Within DFT (LDA), Sc₂BN₃ in P3̄m1 is found to have a V/N of 9 Å^3/atom.
Within MACE-MPA-0 (machine-learned potential), hcp Cu (+2% uniaxial strain along [11-20]) (remark: without LO-TO splitting) is found to have a highest Γ-point phonon frequency of 236 1/cm.
ZrSnSe₄ in I4̄ was studied in DFT-PBEsol, where its computed band gap equals 0.8 eV.
Within DFT-PBEsol, Zr₃SnO₈ in Immm is found to have a lowest zone-center optical phonon frequency (negative if imaginary) of 57.51 1/cm, a mean high-frequency relative permittivity of 4.973 and a static refractive index n(0) averaged over directions of 2.230.
Mg₄TiSnO₈ in F4̄3m was studied in MACE-MPA-0 (machine-learned potential), where its bulk modulus B0 equals 145 GPa.
An ultrathin sheet of SnSSe (on the lattice of PtSSe) was studied in DFT (r2SCAN), where its lowest zone-center optical phonon frequency (negative if imaginary) equals 141.0 1/cm.
Co2SiO4 in Fd-3m (at 12 GPa) was studied in DFT-PBE, where its net magnetization equals 0.9 μ_B/atom.
Ga₃Al₂AsSb₄ in Imm2 (+2.25% shear strain between [100] and [001]) was studied in DFT-PBEsol, where its average distance from each atom to its closest neighbor equals 2.599 Å, its shortest Sb–neighbor distance in the first coordination shell equals 2.622 Å and its longest Sb–neighbour distance in the first coordination sphere equals 2.665 Å.